Computed values

* hexagonal Sc₃NiRh₂In₃ in P6̄2m: r2SCAN E_form -0.70 eV per atom
* tetragonal La₂Pd₄CuZn₃ in P4̄m2: r2SCAN E_form -0.62 eV per atom
* Ti3Ga3Al2 in Pmmm: r2SCAN E_form -0.47 eV per atom
* monoclinic MgFeSi₂O₆ in C2/c: r2SCAN+U E_form -2.80 eV per atom; vs measured: MgFeSi2O6 (hypersthene, Pbca): formation enthalpy -658.6 kcal/mol
* trigonal NiPd₂Zn₃ in P3̄m1: r2SCAN E_form -0.44 eV per atom
* tetragonal Ti₂TaPb in P4/mmm: r2SCAN E_form -0.10 eV per atom
* monoclinic C₁₀H₁₆N₂O₃S₄ in C2/c: r2SCAN+rVV10 E_form -0.18 eV per atom
* rhombohedral Cs₂CdU₃O₁₂ in R3̄m: r2SCAN E_form -2.63 eV per atom
* rhombohedral YTi₂Fe₉ in R3̄m: r2SCAN E_form -0.11 eV per atom
* trigonal KTlTeO₃ in P3̄: r2SCAN E_form -1.29 eV per atom
* orthorhombic LiSr₂US₅ in Cmc2₁: r2SCAN E_form -1.96 eV per atom
* C6H12CaMnO12 in C2/c: r2SCAN+U+rVV10 E_form -1.22 eV per atom
* tetragonal Cs₂SrCuBr₆ in P4/mmm: r2SCAN+rVV10 E_form -1.64 eV per atom
* orthorhombic Sc₃CuZn₂ in Cmmm: r2SCAN E_form -0.36 eV per atom
* Sr2P7Br in P21/m: r2SCAN E_form -0.86 eV per atom
* monoclinic Fe₂(SeO₄)₃ in P2₁/c: r2SCAN+U E_form -1.02 eV per atom
* C20H18O2 in P-1: r2SCAN+rVV10 E_form -0.09 eV per atom
* rhombohedral Ni₅V(PO₄)₆ in R3: r2SCAN+U E_form -1.95 eV per atom
* monoclinic Sr₅Pt₂Zn₅ in C2/m: r2SCAN E_form -0.47 eV per atom
* tetragonal WFe₂Rh₅ in I4/mmm: r2SCAN E_form -0.19 eV per atom
* trigonal Rb₃Ca₂SnCl₉ in P3̄m1: r2SCAN+rVV10 E_form -2.28 eV per atom
* monoclinic MgCu₃P₂ in C2/m: r2SCAN E_form -0.24 eV per atom
* orthorhombic Ba₂MgZrS₅ in Cmc2₁: r2SCAN+rVV10 E_form -2.09 eV per atom
* CrTe2 in Cmce: r2SCAN+rVV10 E_form -0.35 eV per atom